{"compound": "Ca₂AlTaO₆", "space_group": "Fm3̄m, #225", "system": "keeping the Sr₂AlTaO₆ lattice", "method": "mBJ", "mean electron effective mass [m_e]": 1.00}
{"compound": "Pb2Sn4BeCdTe8", "space_group": "Fmmm", "method": "SOGGA", "volume [Å³/atom]": 29.0}
{"compound": "Sc₆S₂OSe₆", "space_group": "Imm2, #44", "method": "SevenNet-0 (machine-learned potential)", "volume [Å³/atom]": 32.5}
{"compound": "C₇H₇Cl₂CuN₇", "space_group": "P1̄, #2", "system": "pressurized to 3 GPa", "method": "r²SCAN+D3(BJ)", "lowest optical phonon at the zone centre (negative if imaginary) [cm⁻¹]": 46.93}
{"compound": "In4AlP3As2", "space_group": "I-4m2", "method": "MACE-MPA-0 (machine-learned potential)", "elastic constant C44 [GPa]": 39.59, "Poisson's ratio (Hill average)": 0.316, "Vickers hardness (empirical estimate) [GPa]": 4.149, "longitudinal speed of sound in a polycrystal [km/s]": 4.733, "transverse speed of sound in a polycrystal [km/s]": 2.454, "elastic Debye temperature [K]": 274.2}
{"compound": "neptunium disilicide", "space_group": "C2/c, #15", "method": "rVV10", "density of states within about 0.4 eV of the Fermi level [states/eV per atom]": 1.453, "largest spin moment on one atom [μB]": 3.303}
{"compound": "VCrGaC", "space_group": "P-3m1", "method": "HISS", "density of states within about 0.2 eV of the Fermi level [states/eV per atom]": 0.242}
{"compound": "RbFeO6I", "space_group": "P312", "system": "at 5 GPa", "method": "DFT-r2SCAN", "remark": "doubtful: two programs disagree under PBEsol", "reflectance at 589 nm [%]": 16.19, "extinction coefficient at 589 nm": 0.001, "refractive index at 193 nm": 1.447, "extinction coefficient at 193 nm": 0.832}
{"compound": "C11b molybdenum digermanide", "method": "LDA (VWN)", "theoretical band gap [eV]": 0.00, "lab value": "MoGe2 (phase not stated): band gap = 0 eV (metallic, no gap)"}
{"compound": "orthorhombic copper metagermanate", "system": "+3% shear deformation between [001] and [100]", "method": "optB88-vdW", "net magnetic moment [μB/atom]": 0.18}
{"compound": "Ag₂CdTiSSe₃", "space_group": "Amm2, #38", "method": "MACE-MPA-0 (machine-learned potential)", "formation energy [eV/atom]": -0.52}
{"compound": "Au₃In₂", "space_group": "P3̄m1, #164", "method": "PET-MAD-S 1.6 (machine-learned potential)", "formation energy [eV/atom]": -0.20}
{"compound": "Cs₃KAg₂P₂", "space_group": "Pm, #6", "method": "DFT-HSE06", "theoretical smallest direct gap [eV]": 1.591, "hole mass (harmonic mean over directions) [m_e]": 1.615, "shear modulus (Hill average) [GPa]": 6.58, "Young's modulus (Hill average) [GPa]": 17.62, "Poisson's ratio (Hill average)": 0.339, "longitudinal speed of sound in a polycrystal [km/s]": 2.490}
{"compound": "Cu₄ZnCdAl₂Te₈", "space_group": "Amm2, #38", "system": "+1% (001) biaxial strain", "method": "DFT-r2SCAN", "volume [Å³/atom]": 28.0}
{"compound": "W₃S₅Se", "space_group": "P3m1, #156", "method": "rev-vdW-DF2", "theoretical smallest direct gap [eV]": 1.349}
{"compound": "CSe2", "space_group": "Cmce", "method": "rev-vdW-DF2", "median energy of the optical transitions [eV]": 3.184}
{"compound": "sodium lanthanum titanate", "space_group": "P4/mmm, #123", "system": "[110] axis strained by +1.6%, remaining dimensions unchanged", "method": "HSEsol", "theoretical band gap [eV]": 3.31}
{"compound": "MnFe₃B₄", "space_group": "C2/m, #12", "method": "DFT-HSE06", "remark": "doubtful: it includes the strain energy of another functional's geometry", "formation energy [eV/atom]": -0.14}
{"compound": "TiCr₅Ga₂", "space_group": "P4̄m2, #115", "system": "uniaxially strained by -1.5% along [100]", "method": "DFT-PBEsol", "volume [Å³/atom]": 12.1}
{"compound": "ordered Au₂Al₀.₅Ga₀.₅", "space_group": "Pmc2₁, #26", "method": "HSEsol", "density of states within about 0.4 eV of the Fermi level [states/eV per atom]": 0.190}
{"compound": "CrBi4Te7", "space_group": "C2/m", "system": "+1.6% biaxial strain in the (010) plane", "method": "DFT-PBEsol", "longest distance from Te to its first shell of neighbours [Å]": 3.363, "strain normal to the (010) plane [%]": -1.221}
{"compound": "Zr₄Au₄AlGa₃", "space_group": "P4̄3m, #215", "system": "[001] axis strained by +3%, remaining dimensions unchanged", "method": "DFT-r2SCAN", "theoretical smallest direct gap [eV]": 0.709}
{"compound": "NaMgAsO₄", "space_group": "I4̄, #82", "method": "SevenNet-0 (machine-learned potential)", "lowest optical phonon at the zone centre (negative if imaginary) [cm⁻¹]": 138.1}
{"compound": "Ti₂CdBr₄", "space_group": "C2/m, #12", "method": "DFT-PBEsol", "formation energy [eV/atom]": -1.03}
{"compound": "NaGaW₂O₈", "space_group": "P3̄m1, #164", "method": "DFT-PBEsol", "theoretical band gap [eV]": 4.50}
{"compound": "KBaAs", "space_group": "F4̄3m, #216", "method": "SOGGA", "lowest optical phonon at the zone centre (negative if imaginary) [cm⁻¹]": 105.4, "birefringence (extraordinary less ordinary index)": 0.000}
{"compound": "Lu₂Pt₅Si₂", "space_group": "P4/mmm, #123", "method": "PET-OMat-S (machine-learned potential)", "bulk modulus [GPa]": 165}
{"compound": "HfV₂WO₁₀", "space_group": "P4, #75", "system": "pressurized to 10 GPa", "method": "DFT (LDA)", "theoretical smallest direct gap [eV]": 1.062}
{"compound": "wolframite-type iron orthovanadate", "method": "DFT-HSE06", "theoretical band gap [eV]": 2.32, "lab value": "FeVO4 (phase I, P-1): band gap = 2.1 eV"}
{"compound": "hafnium trisulphide", "space_group": "P2₁/m, #11", "system": "uniaxially strained by +1% along [010]", "method": "HSE06+D3", "volume [Å³/atom]": 20.7}
{"compound": "Zr₂Ta₂Se₇Te", "space_group": "Pm, #6", "method": "r²SCAN+D3(BJ)", "density of states within about 0.4 eV of the Fermi level [states/eV per atom]": 0.394}
{"compound": "Ca₂NbO₄", "space_group": "I4/mmm, #139", "method": "DFT-HSE06", "remark": "doubtful: it includes the strain energy of another functional's geometry", "formation energy [eV/atom]": -2.85}